Q: What does PBEsol give for a neutral v_O center in RbLiWO4 in I-4 (supercell size: 28 atoms, reference: pure elements)?
A: The defect formation energy is 5.04 eV.

Task: estimate the SevenNet-0 (machine-learned potential) result for a neutral La interstitial in La2BiTe in I41/amd (32-atom cell, from the pure elements).
Answer: defect formation energy 2.67 eV

Task: estimate the HSE06 result for a neutral Ga-on-Sc antisite in ScGaAlN3 in Cmc21 (24-atom cell, from the pure elements) (remark: doubtful: it includes the strain energy of another functional's geometry).
Answer: defect formation energy 2.71 eV

Q: What does BEEF-vdW give for a neutral N_P center in GaAl3N3P in Amm2 (supercell size: 64 atoms, reference: pure elements) (remark: doubtful: it includes the strain energy of another functional's geometry)?
A: The defect formation energy is -3.13 eV.